DFT results

## LaSbTe (space group Cmme, orthorhombic), Nb on the Sb site (Nb_Sb), under +0.8% of biaxial strain in the (110) plane (on the ordered crystal's own axes), 1 in 8
DFT (PBE) results
remark: doubtful
electronic DOS in a window of about ±0.4 eV centered on the Fermi energy: 0.495 states/eV per atom

## TaMn (space group Cmmm), (100) surface, 8.0 Å film
DFT (PBE) results
work function: 3.57 eV

## (101) BaCr2As2 surface (space group I4/mmm, tetragonal), 11.5 Å film
DFT (PBEsol) results
remark: not the ground state
electronic DOS in a window of about ±0.2 eV centered on the Fermi energy: 0.720 states/eV per atom
spin polarisation of the electronic states near the Fermi level: -13.12 %
highest spin magnetic moment among all atomic sites: 2.952 μ_B

## Al2PAs (space group R3m, rhombohedral), neutral P-on-Al antisite defect (P_Al) (next to 1 As and 3 P), 28-atom cell, from the pure elements
DFT (PBEsol) results
defect formation enthalpy ΔH_f: 2.81 eV

## (100) CoNi2Si6 surface (space group I4/mmm, tetragonal), 7.6 Å film
DFT (PBEsol) results
avg. NN distance r_NN: 2.303 Å
film thickness (nucleus to nucleus): 5.780 Å
shortest interatomic distance d_min: 2.257 Å

## NaAlI4 (space group Pnma), neutral I vacancy (site 1 of 3), 24-atom cell, from the pure elements
PW91 results
remark: doubtful: it includes the strain energy of another functional's geometry
defect formation enthalpy ΔH_f: 2.56 eV

## Si3Ge2Sn (space group P3m1)
hybrid DFT (HSE06) results
calculated band gap E_g: 0.72 eV

## (100) ZrGeTe surface (space group P4/nmm, tetragonal), 3.9 Å film
LAK results
remark: doubtful: it includes the strain energy of another functional's geometry
surface energy: 0.57 J/m^2

## (11-20) InGaAsSb surface (space group P3m1, trigonal), 6.5 Å film
PET-OMat-S (machine-learned potential) results
surface energy: 0.40 J/m^2

## CsI3 (space group Pnma), (001) surface, 5.2 Å film
DFT (PBE) results
VBM depth below vacuum: 6.09 eV

## (110) chalcopyrite cadmium tin phosphide surface, 4.2 Å film
optB88-vdW results
VBM depth below vacuum: 5.63 eV

## RuAsP (space group Pmn21), Co substituting for Ru, 1 in 8
DFT (PBE) results
highest spin magnetic moment among all atomic sites: 0.617 μ_B